DFT results

r2SCAN+D3(BJ) run on HfPt2S3Se3 (No. 156), neutral sulfur-site vacancy (site 1 of 3), 36-atom simulation cell, with respect to the elemental phases finished: formation energy = 2.45 eV
DFT-PBEsol run on Hf4NiSi (No. 97), manganese on the nickel site, site fraction 1/4 finished: substitution energy = 0.71 eV
PET-OMat-S (machine-learned potential) run on SrMg5In6 (No. 65) (remark: doubtful: it relaxed to a cell whose proportions differ from the given one's by over 8%) finished: bulk modulus = 34 GPa
DFT-r2SCAN run on SrAu2Ag2 (No. 139), palladium on the silver site, site fraction 1/10 finished: density of states within about 0.4 eV of the Fermi level = 0.307 states/eV per atom
DFT (LDA) run on GaAlNP (110) (No. 26), 15.2-Å-thick slab finished: ionization potential = 5.31 eV
DFT-PBEsol run on double perovskite strontium aluminum niobate, iron on the aluminum site, site fraction 1/4 finished: net spin moment of the cell = 5 μB, largest spin moment on one atom = 3.863 μB
r2SCAN+D3(BJ) run on VSn2S2Se4 (No. 8), two-dimensional crystal, N = 2 layers finished: density of states within about 0.2 eV of the Fermi level = 0.247 states/eV per atom, spin polarisation near the Fermi level = 77.94 %, largest spin moment on one atom = 1.286 μB
DFT-r2SCAN run on Y2TiNbSi2 (No. 115), neutral silicon-site vacancy, 24-atom simulation cell, with respect to the elemental phases finished: formation energy = 3.49 eV
DFT-HSE06 run on Y6Sc6ON11 (No. 5), middle dopant pair (remark: doubtful: it includes the strain energy of another functional's geometry) finished: interaction energy of the pair (negative for attraction) = 0.351 eV
DFT (LDA) run on MoReS3Te (No. 6) finished: density of states within about 0.4 eV of the Fermi level = 0.551 states/eV per atom
SevenNet-0 (machine-learned potential) run on CoGaGe (No. 129) finished: shear modulus (Hill average) = 33.31 GPa, Young's modulus (Hill average) = 91.69 GPa, elastic constant C11 = 147.8 GPa, elastic constant C12 = 89.36 GPa, elastic constant C13 = 109.5 GPa, elastic constant C33 = 246.4 GPa
DD-RSH-CAM run on LaBiAl2O6 (No. 44), silicon on the bismuth site, site fraction 1/4 (remark: doubtful: the result may have an error that comes from the set-up or the analysis) finished: largest spin moment on one atom = 0.190 μB
DFT-r2SCAN run on Cs2KCuF6 (Fm-3m), O substituting for F, 1 in 24 finished: calculated widest gap near the Fermi level = 0.786 eV, calculated gap between filled and empty levels = 0.000 eV
TASK run on rhombohedral graphite (carbon) (No. 166), substitutional phosphorus, site fraction 1/50 finished: calculated gap between filled and empty levels = 0.000 eV
r2SCAN+rVV10 run on AlB2-type titanium diboride (No. 191) finished: density of states within about 0.4 eV of the Fermi level = 0.133 states/eV per atom
GW (G0W0 from r2SCAN) run on thenardite-type cadmium orthosilicate (001), 8.9-Å-thick slab finished: calculated smallest direct gap = 3.503 eV
DFT-r2SCAN run on CsInF3 (R-3), neutral In vacancy (site 1 of 2), 30-atom cell finished: mean outward shift of the defect site's first shell of neighbours = 0.699 Å, largest shift of a host atom = 0.734 Å
DFT-r2SCAN run on CsCl-type PdAl, zirconium on the palladium site, site fraction 1/16 finished: density of states within about 0.4 eV of the Fermi level = 0.400 states/eV per atom
DFT-PBEsol run on SrRhF6 (No. 166) finished: magnetic moment = 0.12 μB/atom
r2SCAN+D3(BJ) run on beta-MoGe2 (I4/mmm) finished: density of states within about 0.4 eV of the Fermi level = 0.193 states/eV per atom
HSEsol run on BaMn2Bi2 (I4/mmm), (101) surface, 12.9 Å film (remark: not the ground state) finished: calculated band gap = 0.00 eV
DFT-r2SCAN run on NaAgGa2Te4 (I-42m) finished: calculated band gap = 0.46 eV
r2SCAN+SOC run on HfTiNbSi6 (No. 44) finished: calculated band gap = 0.00 eV
DFT-r2SCAN run on CaF2 (Fm-3m), (311) surface, 4.9 Å film finished: surface energy = 1.16 J/m2 [measured: CaF2 (fluorite, Fm-3m): surface energy = 0.45 J/m² (controlled cleavage)]
DFT-r2SCAN run on ZnInGeAs3 (No. 8) finished: density of states within about 0.4 eV of the Fermi level = 0.046 states/eV per atom
HISS run on NiAs-type cobaltous sulfide (10-10), 8.6-Å-thick slab finished: work function = 5.33 eV [measured: CoS (P63/mmc): work function = 4.21 eV (powder, UPS)]
DFT-r2SCAN run on RbScIn2Cl6 (No. 146), neutral scandium-on-indium antisite (site 2 of 2), 40-atom supercell finished: net spin moment of the cell = 1.997 μB, largest spin moment on one atom = 0.565 μB
DFT-HSE06 run on CaZn2AlSi (No. 119), neutral zinc-on-silicon antisite, 25-atom simulation cell, with respect to the elemental phases (remark: doubtful: it includes the strain energy of another functional's geometry) finished: formation energy = -0.09 eV
PET-MAD-S 1.6 (machine-learned potential) run on LiBaAlF6 (P312) finished: shear modulus (Hill average) = 23.54 GPa, Young's modulus (Hill average) = 62.05 GPa, elastic constant C11 = 85.58 GPa, elastic constant C12 = 35.66 GPa, elastic constant C13 = 43.19 GPa, elastic constant C33 = 98.82 GPa
DFT-PBEsol run on InGa6P2As5 (No. 44) finished: calculated widest gap near the Fermi level = 0.479 eV, calculated gap between filled and empty levels = 0.479 eV
DFT-HSE06 run on Ta4ZnGaC2 (11-20) (No. 187), 7.7-Å-thick slab (remark: doubtful: it includes the strain energy of another functional's geometry) finished: surface energy = 2.85 J/m2
AM05 run on palladium diselenide (No. 61), manganese on the palladium site, site fraction 1/8 finished: calculated gap between filled and empty levels = 0.000 eV